Relaxed structures from a DFT study of the ligand transfer Cl* + Ga(CH3)3 → CH3* + GaCl(CH3)2, which hands CH3 to a top Hf atom (originally bonded to 4 O and 3 Cl) on chlorinated monoclinic HfO2(-111), with 9.2 Cl per nm²

They can include metastable forms and reference structures, such as a clean host or a free molecule. Learned potentials proposed many of the starting structures, and made any amorphous part.

A slab (C3Cl24GaH9Hf36O60), relaxed in r2SCAN+rVV10 with the first 42 atoms held:
133
Lattice="11.8704 0 0 -4.9449 11.0328 0 0 0 30" pbc="T T F"
Cl 4.511 2.11 6
Cl -1.092 5.788 6.001
Cl 5.171 9.465 6
Cl -0.351 2.509 6.469
Cl 5.913 6.187 6.468
Cl 0.31 9.863 6.469
Cl 7.944 3.608 6.684
Cl 2.34 7.286 6.684
Cl -3.265 10.963 6.684
Cl 7.888 0.628 6.99
Cl 2.283 4.305 6.99
Cl -3.322 7.982 6.99
O 10.39 0.469 8.192
Hf 9.594 2.335 8.177
O 4.785 4.146 8.191
Hf 3.989 6.012 8.177
O -0.821 7.824 8.192
Hf -1.616 9.69 8.177
Hf 3.752 2.41 8.281
Hf -1.853 6.087 8.281
Hf 4.413 9.765 8.281
O 4.139 0.48 8.472
O -1.466 4.158 8.473
O 4.799 7.835 8.473
Hf 6.124 0.074 8.667
Hf 0.519 3.752 8.666
Hf 6.784 7.429 8.666
O 1.78 2.051 8.759
O 8.045 5.729 8.76
O 2.44 9.406 8.759
Hf 0.452 0.42 8.874
Hf 6.717 4.098 8.874
Hf 1.112 7.775 8.874
O 5.896 2.092 9.122
O 0.29 5.77 9.121
O 6.556 9.447 9.121
O -0.585 2.196 9.509
O 5.681 5.873 9.509
O 0.076 9.551 9.509
O 8.383 2.891 9.671
O 2.777 6.569 9.671
O -2.828 10.246 9.671
O 3.759 2.922 10.388
O -1.846 6.598 10.389
O 4.422 10.276 10.389
O 6.625 0.19 10.747
O 1.018 3.868 10.748
O 7.285 7.545 10.747
O 0.229 0.289 10.986
O 6.496 3.967 10.985
O 0.889 7.644 10.985
Hf 5.436 2.034 11.284
Hf -0.167 5.71 11.284
Hf 6.102 9.385 11.281
O 4.192 0.41 11.451
O -1.414 4.086 11.452
O 4.853 7.766 11.451
Hf -0.273 2.315 11.623
Hf 5.992 5.993 11.624
Hf 0.387 9.67 11.622
Hf 8.528 3.476 11.668
Hf 2.923 7.155 11.667
Hf -2.683 10.832 11.668
O 9.672 1.689 11.832
O 4.068 5.37 11.826
O -1.538 9.047 11.826
Hf 8.424 0.062 11.978
Hf 2.824 3.741 11.982
Hf -2.78 7.417 11.983
O 1.755 1.821 12.296
O 8.02 5.496 12.299
O 2.416 9.175 12.294
O 7.237 1.908 12.517
O 1.634 5.587 12.514
O -3.972 9.263 12.517
O 4.497 2.847 12.882
O -1.109 6.521 12.883
O 5.158 10.196 12.885
O -0.127 2.9 13.645
O 6.143 6.586 13.643
O 0.543 10.26 13.639
O 3.24 7.266 13.749
O -2.364 10.941 13.748
O 8.846 3.58 13.752
O 7.979 0 14.142
O 2.367 3.679 14.146
O -3.235 7.357 14.147
Hf 1.551 1.678 14.413
Hf 7.812 5.355 14.415
Hf 2.206 9.03 14.412
O 0.209 0.058 14.498
O 6.475 3.737 14.509
O 0.866 7.413 14.503
Hf 7.731 2.022 14.572
Hf 2.126 5.7 14.573
Hf -3.473 9.377 14.576
O 9.714 1.616 14.829
O 4.114 5.301 14.798
O -1.488 8.978 14.797
Hf 4.502 3.372 14.993
Hf -1.106 7.047 14.992
Hf 5.166 10.718 14.966
O 3.47 1.63 15.104
Hf -1.354 3.442 15.141
O -2.141 5.305 15.108
Hf 4.911 7.121 15.139
O 4.122 8.985 15.123
Hf -0.69 10.8 15.133
Cl 5.988 1.467 16.269
Cl 0.373 5.144 16.267
Cl 6.638 8.844 16.271
Cl 0.312 2.163 16.607
Cl 6.578 5.857 16.607
Cl 0.972 9.521 16.606
Cl 8.587 3.269 16.812
Cl 2.965 6.926 16.788
Cl -2.614 10.622 16.794
Cl 9.348 0 17.288
Cl 3.777 3.669 17.28
Cl -1.847 7.353 17.277
H 5.131 7.722 18.868
H 0.385 0.394 19.091
H -4.206 9.688 19.125
H 3.514 8.214 19.413
C 4.581 8.273 19.634
C 7.128 10.495 19.629
Ga 5.205 10.129 19.825
H 7.934 0.297 20.344
H 9.272 1.459 20.349
C 8.976 0.448 20.632
H 4.749 7.747 20.579
H -4.299 10.609 20.623
H 9.028 0.383 21.723

A slab (C3Cl24GaH9Hf36O60), relaxed in r2SCAN+rVV10 with the first 42 atoms held:
133
Lattice="11.8704 0 0 -4.9449 11.0328 0 0 0 30" pbc="T T F"
Cl 4.511 2.11 6
Cl -1.092 5.788 6.001
Cl 5.171 9.465 6
Cl -0.351 2.509 6.469
Cl 5.913 6.187 6.468
Cl 0.31 9.863 6.469
Cl 7.944 3.608 6.684
Cl 2.34 7.286 6.684
Cl -3.265 10.963 6.684
Cl 7.888 0.628 6.99
Cl 2.283 4.305 6.99
Cl -3.322 7.982 6.99
O 10.39 0.469 8.192
Hf 9.594 2.335 8.177
O 4.785 4.146 8.191
Hf 3.989 6.012 8.177
O -0.821 7.824 8.192
Hf -1.616 9.69 8.177
Hf 3.752 2.41 8.281
Hf -1.853 6.087 8.281
Hf 4.413 9.765 8.281
O 4.139 0.48 8.472
O -1.466 4.158 8.473
O 4.799 7.835 8.473
Hf 6.124 0.074 8.667
Hf 0.519 3.752 8.666
Hf 6.784 7.429 8.666
O 1.78 2.051 8.759
O 8.045 5.729 8.76
O 2.44 9.406 8.759
Hf 0.452 0.42 8.874
Hf 6.717 4.098 8.874
Hf 1.112 7.775 8.874
O 5.896 2.092 9.122
O 0.29 5.77 9.121
O 6.556 9.447 9.121
O -0.585 2.196 9.509
O 5.681 5.873 9.509
O 0.076 9.551 9.509
O 8.383 2.891 9.671
O 2.777 6.569 9.671
O -2.828 10.246 9.671
O 3.759 2.921 10.389
O -1.845 6.597 10.387
O 4.419 10.277 10.388
O 6.623 0.19 10.748
O 1.019 3.868 10.746
O 7.284 7.546 10.746
O 0.23 0.29 10.985
O 6.495 3.966 10.986
O 0.89 7.643 10.986
Hf 5.438 2.032 11.285
Hf -0.163 5.708 11.277
Hf 6.096 9.389 11.285
O 4.192 0.409 11.453
O -1.412 4.088 11.454
O 4.852 7.764 11.452
Hf -0.273 2.315 11.623
Hf 5.991 5.991 11.623
Hf 0.387 9.67 11.623
Hf 8.527 3.476 11.668
Hf 2.922 7.154 11.669
Hf -2.683 10.832 11.669
O 9.673 1.692 11.828
O 4.067 5.369 11.828
O -1.539 9.046 11.828
Hf 8.429 0.062 11.983
Hf 2.825 3.738 11.984
Hf -2.789 7.42 11.974
O 1.755 1.819 12.298
O 8.021 5.496 12.294
O 2.416 9.175 12.296
O 7.238 1.906 12.518
O 1.633 5.583 12.518
O -3.974 9.266 12.516
O 4.497 2.845 12.884
O -1.105 6.527 12.877
O 5.158 10.201 12.884
O -0.121 2.905 13.643
O 6.144 6.58 13.642
O 0.538 10.259 13.642
O 8.841 3.582 13.75
O 3.242 7.261 13.751
O -2.366 10.937 13.752
O 7.976 0 14.147
O -3.234 7.356 14.132
O 2.37 3.679 14.15
Hf 1.549 1.676 14.415
Hf 7.812 5.352 14.411
Hf 2.211 9.034 14.413
O 0.21 0.059 14.512
O 6.473 3.733 14.51
O 0.872 7.413 14.491
Hf 7.732 2.02 14.576
Hf 2.131 5.698 14.577
Hf -3.478 9.375 14.576
O 9.718 1.623 14.807
O 4.115 5.299 14.806
O -1.492 8.974 14.811
Hf -1.098 7.042 14.946
Hf 4.501 3.368 14.996
Hf 5.161 10.724 14.996
O 3.468 1.626 15.11
Hf -1.351 3.441 15.137
O -2.133 5.305 15.091
Hf 4.915 7.121 15.138
O 4.127 8.983 15.11
Hf -0.691 10.796 15.14
Cl 5.987 1.462 16.273
Cl 0.367 5.175 16.275
Cl 6.644 8.825 16.271
Cl 0.321 2.183 16.607
Cl 6.577 5.844 16.605
Cl 0.963 9.508 16.606
Cl 8.593 3.27 16.809
Cl 2.986 6.939 16.808
Cl -2.619 10.616 16.811
Cl -1.942 7.33 17.234
Cl 3.772 3.668 17.283
Cl 4.429 11.027 17.28
H 7.414 7.446 19.437
H -4.002 9.163 19.419
H -0.834 9.927 19.365
H 0.405 8.69 19.661
H -0.536 5.553 19.793
C 8.018 8.21 19.931
H -2.248 5.126 19.978
Ga -1.955 7.688 19.973
C -0.56 9.077 19.994
C -1.465 5.813 20.305
H 7.631 8.322 20.948
H -0.426 9.459 21.011
H -1.302 5.643 21.374

A slab (C3Cl24GaH9Hf36O60), relaxed in r2SCAN+rVV10 with the first 42 atoms held:
133
Lattice="11.8704 0 0 -4.9449 11.0328 0 0 0 30" pbc="T T F"
Cl 4.511 2.11 6
Cl -1.092 5.788 6.001
Cl 5.171 9.465 6
Cl -0.351 2.509 6.469
Cl 5.913 6.187 6.468
Cl 0.31 9.863 6.469
Cl 7.944 3.608 6.684
Cl 2.34 7.286 6.684
Cl -3.265 10.963 6.684
Cl 7.888 0.628 6.99
Cl 2.283 4.305 6.99
Cl -3.322 7.982 6.99
O 10.39 0.469 8.192
Hf 9.594 2.335 8.177
O 4.785 4.146 8.191
Hf 3.989 6.012 8.177
O -0.821 7.824 8.192
Hf -1.616 9.69 8.177
Hf 3.752 2.41 8.281
Hf -1.853 6.087 8.281
Hf 4.413 9.765 8.281
O 4.139 0.48 8.472
O -1.466 4.158 8.473
O 4.799 7.835 8.473
Hf 6.124 0.074 8.667
Hf 0.519 3.752 8.666
Hf 6.784 7.429 8.666
O 1.78 2.051 8.759
O 8.045 5.729 8.76
O 2.44 9.406 8.759
Hf 0.452 0.42 8.874
Hf 6.717 4.098 8.874
Hf 1.112 7.775 8.874
O 5.896 2.092 9.122
O 0.29 5.77 9.121
O 6.556 9.447 9.121
O -0.585 2.196 9.509
O 5.681 5.873 9.509
O 0.076 9.551 9.509
O 8.383 2.891 9.671
O 2.777 6.569 9.671
O -2.828 10.246 9.671
O 3.759 2.922 10.388
O -1.846 6.599 10.388
O 4.421 10.276 10.388
O 6.624 0.19 10.747
O 1.018 3.867 10.747
O 7.284 7.546 10.746
O 0.229 0.289 10.985
O 6.495 3.967 10.986
O 0.889 7.644 10.985
Hf 5.437 2.034 11.284
Hf -0.167 5.71 11.284
Hf 6.102 9.385 11.279
O 4.192 0.409 11.45
O -1.414 4.086 11.451
O 4.853 7.766 11.451
Hf -0.273 2.315 11.623
Hf 5.992 5.993 11.624
Hf 0.386 9.67 11.623
Hf 8.527 3.477 11.668
Hf 2.923 7.155 11.667
Hf -2.682 10.833 11.668
O 9.671 1.689 11.831
O 4.068 5.37 11.828
O -1.538 9.047 11.829
Hf 8.423 0.063 11.976
Hf 2.824 3.74 11.982
Hf -2.78 7.416 11.982
O 1.755 1.821 12.295
O 8.02 5.497 12.298
O 2.415 9.175 12.294
O 7.237 1.909 12.517
O 1.634 5.586 12.515
O -3.971 9.263 12.515
O 4.497 2.844 12.884
O -1.109 6.521 12.882
O 5.158 10.197 12.882
O -0.125 2.903 13.643
O 6.142 6.586 13.643
O 0.54 10.261 13.642
O 3.24 7.265 13.75
O -2.362 10.943 13.749
O 8.846 3.581 13.752
O 7.979 0 14.139
O 2.37 3.679 14.146
O -3.235 7.358 14.148
Hf 1.55 1.68 14.413
Hf 7.813 5.355 14.416
Hf 2.206 9.03 14.413
O 0.21 0.062 14.491
O 6.474 3.737 14.51
O 0.866 7.413 14.502
Hf 7.731 2.022 14.572
Hf 2.127 5.701 14.572
Hf -3.474 9.379 14.57
O 9.715 1.617 14.824
O 4.113 5.302 14.805
O -1.49 8.979 14.805
Hf 4.501 3.371 14.997
Hf -1.105 7.047 14.992
Hf 5.166 10.718 14.959
O 3.465 1.63 15.116
Hf -1.353 3.442 15.141
O -2.14 5.306 15.11
Hf 4.914 7.12 15.142
O 4.124 8.984 15.118
Hf -0.691 10.8 15.137
Cl 5.987 1.468 16.269
Cl 0.379 5.137 16.264
Cl 6.638 8.85 16.259
Cl 0.309 2.157 16.607
Cl 6.589 5.865 16.605
Cl 0.974 9.524 16.606
Cl 8.588 3.268 16.811
Cl 2.961 6.934 16.794
Cl -2.619 10.613 16.807
Cl 3.79 3.678 17.287
Cl -1.812 7.344 17.285
Cl 4.381 11.029 17.272
H 4.851 7.817 18.665
H 0.415 0.178 19.145
H 6.555 8.044 19.118
C 5.523 8.216 19.429
H 11.166 1.403 19.77
Ga 5.114 10.109 19.813
C 11.526 0.382 19.903
H 2.555 9.961 19.917
H 5.344 7.621 20.33
H 8.023 0.555 20.386
C 3.311 10.525 20.47
H 0.15 0.328 20.878
H 3.219 10.244 21.523

A slab (CCl23H3Hf36O60), relaxed in r2SCAN+rVV10 with the first 42 atoms held:
123
Lattice="11.8704 0 0 -4.9449 11.0328 0 0 0 30" pbc="T T F"
Cl 4.511 2.11 6
Cl -1.092 5.788 6.001
Cl 5.171 9.465 6
Cl -0.351 2.509 6.469
Cl 5.913 6.187 6.468
Cl 0.31 9.863 6.469
Cl 7.944 3.608 6.684
Cl 2.34 7.286 6.684
Cl -3.265 10.963 6.684
Cl 7.888 0.628 6.99
Cl 2.283 4.305 6.99
Cl -3.322 7.982 6.99
O 10.39 0.469 8.192
Hf 9.594 2.335 8.177
O 4.785 4.146 8.191
Hf 3.989 6.012 8.177
O -0.821 7.824 8.192
Hf -1.616 9.69 8.177
Hf 3.752 2.41 8.281
Hf -1.853 6.087 8.281
Hf 4.413 9.765 8.281
O 4.139 0.48 8.472
O -1.466 4.158 8.473
O 4.799 7.835 8.473
Hf 6.124 0.074 8.667
Hf 0.519 3.752 8.666
Hf 6.784 7.429 8.666
O 1.78 2.051 8.759
O 8.045 5.729 8.76
O 2.44 9.406 8.759
Hf 0.452 0.42 8.874
Hf 6.717 4.098 8.874
Hf 1.112 7.775 8.874
O 5.896 2.092 9.122
O 0.29 5.77 9.121
O 6.556 9.447 9.121
O -0.585 2.196 9.509
O 5.681 5.873 9.509
O 0.076 9.551 9.509
O 8.383 2.891 9.671
O 2.777 6.569 9.671
O -2.828 10.246 9.671
O 3.757 2.922 10.393
O -1.842 6.597 10.391
O 4.423 10.278 10.391
O 6.624 0.192 10.746
O 7.288 7.547 10.748
O 1.021 3.87 10.751
O 0.227 0.288 10.988
O 6.497 3.965 10.987
O 0.887 7.645 10.983
Hf 5.436 2.035 11.28
Hf -0.158 5.711 11.289
Hf 6.099 9.381 11.287
O 4.853 7.761 11.437
O 4.19 0.41 11.45
O -1.411 4.087 11.453
Hf -0.272 2.316 11.623
Hf 5.991 5.994 11.631
Hf 0.383 9.673 11.618
Hf 8.53 3.476 11.667
Hf 2.921 7.15 11.659
Hf -2.685 10.834 11.667
O 9.676 1.685 11.835
O 4.068 5.365 11.816
O -1.541 9.048 11.828
Hf 8.428 0.059 11.979
Hf 2.819 3.748 11.992
Hf -2.781 7.415 11.98
O 1.753 1.821 12.299
O 8.027 5.494 12.294
O 2.407 9.178 12.286
O 7.24 1.905 12.516
O 1.644 5.598 12.523
O -3.974 9.265 12.517
O 4.496 2.837 12.886
O -1.099 6.529 12.887
O 5.141 10.162 12.902
O -0.126 2.903 13.645
O 6.135 6.569 13.641
O 0.533 10.262 13.642
O 3.265 7.284 13.724
O 8.85 3.582 13.751
O -2.373 10.94 13.753
O -3.236 7.356 14.142
O 3.036 11.03 14.146
O 2.371 3.683 14.158
Hf 1.54 1.68 14.414
Hf 7.804 5.36 14.408
Hf 2.203 9.034 14.394
O 0.195 0.057 14.517
O 6.482 3.725 14.504
O 0.885 7.419 14.535
Hf 7.738 2.022 14.567
Hf 2.175 5.726 14.61
Hf -3.486 9.376 14.569
O 9.721 1.616 14.821
O 4.149 5.274 14.769
O -1.498 8.975 14.807
Hf 4.509 3.352 14.973
Hf -1.102 7.044 14.986
Hf 5.142 10.712 15.001
O 3.457 1.622 15.121
Hf -1.355 3.444 15.138
O -2.141 5.307 15.109
Hf 4.863 7.123 15.148
Hf -0.703 10.795 15.134
O 4.058 8.983 15.222
Cl 5.99 1.458 16.257
Cl 0.382 5.166 16.272
Cl 6.63 8.811 16.251
Cl 0.325 2.185 16.61
Cl 6.576 5.838 16.605
Cl 0.971 9.527 16.613
C 3.061 6.819 16.687
Cl 8.592 3.26 16.813
Cl -2.629 10.606 16.812
H 2.429 7.618 17.065
H 2.743 5.888 17.164
H 4.018 6.975 17.237
Cl 9.431 0.009 17.316
Cl 3.81 3.636 17.298
Cl -1.836 7.342 17.282
